Simulation summary

ordered Sc₀.₆Ga₀.₄N (C2/m) / PBEsol / min. optical phonon freq. at Γ (imag. as negative) 80.39 1/cm / average high-frequency dielectric constant 9.685 / directionally averaged long-wavelength refractive index 3.112
CsSbO₃ (Pm3̄m) / r2SCAN / unit-cell edge length a 4.136 Å / mass density 7.105 g cm⁻³ / mean nearest-neighbour distance 2.239 Å / mean bond length at the Sb site for 6-fold coordination 2.068 Å
GaAlAsBi (R3m), Zn-for-Ga substitution (ZnGa), 1 in 7 / PBE / density of electronic states g(E) within roughly 0.4 eV on either side of the Fermi level 0.114 states/eV per atom
ordered Cd₀.₅Mg₀.₅O (R3̄m), (101̄0) surface plane, 5.4 Å film / PBEsol / specific surface energy 1.6 J/m2
L11 PtCu (R3̄m), (101̄0) surface plane, 5.5 Å film / PBE / specific surface energy 1.7 J/m2
chromium monotelluride, (10-10) film, about 10 Å thick / LDA (VWN) / density of electronic states g(E) within roughly 0.2 eV on either side of the Fermi level 0.655 states/eV per atom / spin polarisation of the electronic states near the Fermi level 36.09 % / largest local magnetic moment (spin contribution) 3.384 μB
SnSi2Ge3 (Cmc21) / PBE / V/N 24 Å³ per atom
YAgMg (P31m), neutral Y vacancy (VY), 27-atom cell / rev-vdW-DF2 / density of electronic states g(E) within roughly 0.4 eV on either side of the Fermi level 0.799 states/eV per atom